Calculated properties

harmonic transition-state theory on r2SCAN+rVV10//rev-vdW-DF2 predicts that the surface reaction Ru(CO)5(ad) → Ru(CO)4(ad) + CO(ad) on Al-terminated RuAl(100) after deposition of 14.9 Al atoms/nm² (simulation cell of 1.61 nm² in the surface plane) (remark: the same calculation in rev-vdW-DF2 missed its lab check on clean surfaces' barriers; an adsorbed state may be short-lived; the surface itself rearranges; the layer is metastable; may be too fast, as any rise to the separated fragments isn't counted; further bonds break past the saddle) has a log10 of the forward rate constant in s⁻¹ (200 °C) of 10.6, a log10 of the forward rate constant in s⁻¹ (300 °C) of 11.0 and a log10 of the forward rate constant in s⁻¹ (400 °C) of 11.2.
r2SCAN+rVV10//rev-vdW-DF2 predicts that the reaction Rh(Me-amd)(CO)2* → Rh(CO)2* + Me-amd* on Rh(111) precovered with 5.7 NH per nm² (1.57 nm² cell, Me-amd: N,N'-dimethylacetamidinate) (remark: the same calculation in rev-vdW-DF2 missed its lab check on clean surfaces' barriers; the barrier may be too high, as the path starts above the reactants' lowest state; the slab's lower magnetic state isn't used) has an activation barrier from the adsorbed reactant of 0.38 eV and an energy of the transition state relative to the gas-phase reactant of -2.48 eV.